Calculations on Nb3MoS8 (R3m) (+3% biaxial strain in the (0001) plane) with rVV10 yield a DOS within ~0.4 eV of E$_F$ of 0.719 states/eV per atom, an energy relative to the unstrained structure of 23.51 meV atom⁻¹ and an avg. in-plane stress (+ = tension) of 6.118 GPa.
Calculations on Ti4Zn (I4/mmm) with r2SCAN+SOC yield a DOS within ~0.4 eV of E$_F$ of 1.149 states/eV per atom.
Calculations on Sc3Pt2Al (Immm) with LAK yield a DOS within ~0.4 eV of E$_F$ of 0.558 states/eV per atom.
Calculations on orthorhombic La$_2$MnCoSi$_6$ (Amm2, #38) with r2SCAN yield a DOS within ~0.4 eV of E$_F$ of 0.441 states/eV per atom, a highest phonon frequency at q = 0 for the cell used in the calculation of 388.8 cm⁻¹ and an enthalpy of mixing ΔH$_{mix}$ from the I4mm end members LaMnSi$_3$ and LaCoSi$_3$ of -5.216 meV atom⁻¹.
With BEEF-vdW, we obtain for monoclinic Y$_6$Zn$_4$AlGa (C2/m, #12) a DOS within ~0.4 eV of E$_F$ of 0.801 states/eV per atom.
With PBEsol+D3(BJ), we obtain for LuAgCuZn3 (Amm2) a DOS within ~0.4 eV of E$_F$ of 0.414 states/eV per atom.
With LDA, we obtain for SnSi4GeC4 (Cm) a DOS within ~0.4 eV of E$_F$ of 0.088 states/eV per atom.
Calculations on monoclinic LaYSc$_2$Au$_4$Ga$_4$ (C2/m, #12) with vdW-DF2 yield a DOS within ~0.4 eV of E$_F$ of 0.692 states/eV per atom.
With PBEsol, we obtain for CrB-type YGe (Cmcm) a DOS within ~0.4 eV of E$_F$ of 0.517 states/eV per atom and a highest phonon frequency at q = 0 for the cell used in the calculation of 213.2 cm⁻¹.
With LDA, we obtain for tetragonal CaLaTi$_4$Ir$_6$ (I4/mmm, #139) a DOS within ~0.4 eV of E$_F$ of 0.626 states/eV per atom.
Calculations on A15 Fe with optB88-vdW yield a DOS within ~0.4 eV of E$_F$ of 1.343 states/eV per atom, an electron spin polarization in an energy window around E$_F$ of 15.37 % and a maximum local spin moment of 2.255 Bohr magnetons. Experiment gives Fe (fcc, Fm-3m) an ordered moment of 0.7 μB (for Fe, metastable fcc phase).
Calculations on tetragonal Nb$_{10}$FeCo (I4/mmm, #139) with HSEsol yield a DOS within ~0.4 eV of E$_F$ of 0.827 states/eV per atom, an electron spin polarization in an energy window around E$_F$ of 11.18 %, a maximum local spin moment of 2.784 Bohr magnetons and an enthalpy of mixing ΔH$_{mix}$ from the P4/mmm end members Nb$_5$Fe and Nb$_5$Co of -78.39 meV atom⁻¹.